Calculated properties

## rutile MnF2 in P42/mnm, Bi substituting for Mn, 1 in 8
HSE06 results
remark: doubtful: the run may have ended in a false, metastable or unconverged electronic or spin state
net spin moment of the cell: 4 μB

## S3SeSn2 in Imm2, no. 44, point defect P_{S} (site 3 of 3), 1/12 substitution
LDA results
net spin moment of the cell: 1 μB
largest spin moment on one atom: 0.552 μB

## GeMg2N4Si in Pc, no. 7, point defect V_{Mg}^{0} (site 2 of 2), 32-site supercell
PBE results
net spin moment of the cell: 2 μB
largest spin moment on one atom: 0.333 μB

## tetragonal perovskite barium metatitanate, point defect V_{Ba}^{0}, 30-site supercell
rSCAN results
remark: doubtful
net spin moment of the cell: 2 μB

## Nb4Se8V in P6_3/mmc, no. 194, point defect S_{Se} (3-fold site), 1/16 substitution
HSE06 results
net spin moment of the cell: 4.481 μB
largest spin moment on one atom: 1.947 μB

## NaO (disodium peroxide) in P31m, no. 157, point defect N_{O} (site 1 of 2), 1/18 substitution
r2SCAN results
net spin moment of the cell: 1 μB

## β-gallium monosulfide in P6_3/mmc, no. 194, point defect Ga_{S}^{0}, 32-site supercell
PBE+D3 results
remark: doubtful: the moment doesn't fit the electron count, so bands are partly filled on this k-mesh
net spin moment of the cell: 0.556 μB
largest spin moment on one atom: 0.085 μB

## Ga2N3Sc in P3m1, no. 156, point defect Li_{i}^{0}, 48-site supercell
WC results
remark: doubtful: the moment doesn't fit the electron count, so bands are partly filled on this k-mesh
net spin moment of the cell: 0.875 μB
largest spin moment on one atom: 0.163 μB

## NiSiV in F-43m, no. 216, point defect Fe_{Ni}, 25% Fe doping
LDA results
net spin moment of the cell: 1.436 μB
largest spin moment on one atom: 0.388 μB

## Al6As2GaP5 in R3m, no. 160, point defect V_{Al}^{0} (site 3 of 6), 42-site supercell
PBE results
remark: doubtful: the moment doesn't fit the electron count, so bands are partly filled on this k-mesh
net spin moment of the cell: 2.075 μB
largest spin moment on one atom: 0.237 μB

## MnS (manganous sulfide) in I-4m2, no. 119, point defect N_{i}^{0}, 32-site supercell
r²SCAN+rVV10 results
net spin moment of the cell: 1 μB
largest spin moment on one atom: 4.126 μB

## Cl9Cr2Rb3 in P6_3/mmc, no. 194, point defect Br_{Cl} (4-fold site), 1/18 substitution
PBEsol results
net spin moment of the cell: 12 μB
largest spin moment on one atom: 2.551 μB

## MoSTe3W in P3m1, no. 156, point defect Cl_{S}, biaxially strained by +2.4% in the ordered crystal's own (0001) plane, 1 out of 4
PW91 results
remark: doubtful
net spin moment of the cell: 0.250 μB
largest spin moment on one atom: 0.114 μB

## Al3CdGaO8Zn in R3m, no. 160, point defect V_{Al}^{0}, 28-site supercell
r2SCAN results
net spin moment of the cell: 3 μB
largest spin moment on one atom: 0.536 μB

## Si (elemental silicon), point defect V_{Si}^{0}, 32-site supercell
PBEsol results
remark: doubtful: the moment doesn't fit the electron count, so bands are partly filled on this k-mesh
net spin moment of the cell: 0.667 μB
largest spin moment on one atom: 0.041 μB

## CaO4Zn3 in R3m, no. 160, point defect F_{O} (site 2 of 4), 25% F doping
r²SCAN+D4 results
remark: doubtful
net spin moment of the cell: 0.186 μB
largest spin moment on one atom: 0.031 μB